V$_\text{Ga}$ in defect chalcopyrite zinc thiogallate (space group I$\bar{4}$) (2b lattice site, (x, y, z) = (0, 0, 0.5), growth limit where this defect forms most easily) was studied in r2SCAN with HSE06 band edges (remark: further charges may be stable), where its formation energy with Fermi level at valence band top (charge +3) equals 0.72 eV, its formation energy with Fermi level at valence band top (charge +2) equals 0.98 eV, its formation energy with Fermi level at valence band top (charge +1) equals 1.80 eV, its formation energy with Fermi level at valence band top (charge 0) equals 3.65 eV, its formation energy with Fermi level at valence band top (charge -1) equals 4.65 eV and its formation energy with Fermi level at valence band top (charge -2) equals 6.27 eV. Within r2SCAN with HSE06 band edges, Al vacancy in InAlN2 (space group I-42d) (in equilibrium with the phases into which the crystal would decompose) is found to have a formation energy with Fermi level at valence band top (charge +3) of 2.66 eV, a formation energy with Fermi level at valence band top (charge +2) of 3.62 eV, a formation energy with Fermi level at valence band top (charge +1) of 4.83 eV, a formation energy with Fermi level at valence band top (charge -1) of 8.52 eV, a formation energy with Fermi level at valence band top (charge -2) of 10.81 eV and a formation energy with Fermi level at valence band top (charge -3) of 13.54 eV. F$_\text{O}$ in LiTaO$_3$ (lithium tantalate) (space group Pnma) (Wyckoff 4c, x = 0.39, y = 0.25, z = 0.69, in the chemical potential limit that most favors the defect) was studied in r2SCAN with HSE06 band edges (remark: further charges may be stable), where its formation energy with Fermi level at valence band top (charge +1) equals -2.97 eV and its formation energy with Fermi level at valence band top (charge 0) equals 1.04 eV. Within r2SCAN+rVV10 with HSE06 band edges, As$_\text{i}$ in tungstenite (tungsten disulphide) (space group P6$_3$/mmc) (defect formation energy minimized over growth conditions) is found to have a formation energy with Fermi level at valence band top (charge -3) of 9.62 eV. Cu$_\text{i}$ in W$_2$O$_{11}$P$_2$ (space group Pnma) (defect formation energy minimized over growth conditions) was studied in r2SCAN with HSE06 band edges (remark: further charges may be stable), where its formation energy with Fermi level at valence band top (charge +2) equals -5.04 eV, its formation energy with Fermi level at valence band top (charge +1) equals -3.02 eV and its formation energy with Fermi level at valence band top (charge 0) equals 0.85 eV. Within r2SCAN with HSE06 band edges, K$_\text{i}$ in benitoite-type MgKP$_3$O$_9$ (defect formation energy minimized over growth conditions) (remark: further charges may be stable) is found to have a formation energy with Fermi level at valence band top (charge +1) of -2.21 eV. Within r2SCAN with HSE06 band edges, Mg$_\text{Bi}$ in Bi$_6$MgO$_{16}$S$_2$ (space group C2) (Wyckoff 4c, x = 0.02, y = 0, z = 0.69, in the chemical potential limit that most favors the defect) (remark: further charges may be stable) is found to have a formation energy with Fermi level at valence band top (charge 0) of 1.84 eV and a formation energy with Fermi level at valence band top (charge -1) of 3.00 eV. In$_\text{Ag}$ in GaInAg$_2$Te$_4$ (space group I$\bar{4}$) (Wyckoff 2a (0, 0, 0), at the chemical potential limit that most favors the defect) was studied in r2SCAN+rVV10 with HSE06 band edges, where its formation energy with Fermi level at valence band top (charge +2) equals -0.24 eV, its formation energy with Fermi level at valence band top (charge +1) equals 0.69 eV, its formation energy with Fermi level at valence band top (charge 0) equals 1.38 eV, its formation energy with Fermi level at valence band top (charge -1) equals 3.19 eV and its formation energy with Fermi level at valence band top (charge -2) equals 4.45 eV.